r²SCAN run on BaBe2(BO3)2 (space group Fddd) finished: shear modulus = 39.8 GPa, Young's modulus = 105 GPa, Poisson ratio = 0.32, density = 3.78 g/cm³, hydrostatic bulk modulus = 82.4 GPa, universal anisotropy index = 2.6
r2SCAN+rVV10 run on Ag3TiSe4 (space group P-43m) finished: shear modulus = 5.5 GPa, Young's modulus = 15.2 GPa, Poisson ratio = 0.39, density = 4.91 g/cm³, hydrostatic bulk modulus = 24.0 GPa, universal anisotropy index = 5.3
r²SCAN run on Ti4Rh2In5 (space group P2/m) finished: shear modulus = 55.7 GPa, Young's modulus = 143 GPa, Poisson ratio = 0.28, density = 7.83 g/cm³, hydrostatic bulk modulus = 107 GPa, universal anisotropy index = 0.25
r²SCAN run on HfZr2NiAu2Al3 (space group Amm2) finished: shear modulus = 71.8 GPa, Young's modulus = 186 GPa, Poisson ratio = 0.29, density = 9.42 g/cm³, hydrostatic bulk modulus = 149 GPa, universal anisotropy index = 0.71
r²SCAN run on BaCoZn3 (space group Pm-3m) finished: shear modulus = 28.3 GPa, Young's modulus = 73.3 GPa, Poisson ratio = 0.30, density = 6.18 g/cm³, hydrostatic bulk modulus = 60.3 GPa, universal anisotropy index = 2.1
r²SCAN run on TaNb (space group Pm-3m) finished: shear modulus = 49.6 GPa, Young's modulus = 137 GPa, Poisson ratio = 0.38, density = 12.6 g/cm³, hydrostatic bulk modulus = 189 GPa, universal anisotropy index = 0.06
r2SCAN+rVV10 run on La8SnSb5 (space group I-4) finished: shear modulus = 29.0 GPa, Young's modulus = 74.6 GPa, Poisson ratio = 0.29, density = 6.70 g/cm³, hydrostatic bulk modulus = 58.5 GPa, universal anisotropy index = 0.28
r²SCAN run on ZrCuIn (space group P63mc) finished: shear modulus = 64.6 GPa, Young's modulus = 162 GPa, Poisson ratio = 0.25, density = 7.85 g/cm³, hydrostatic bulk modulus = 107 GPa, universal anisotropy index = 0.21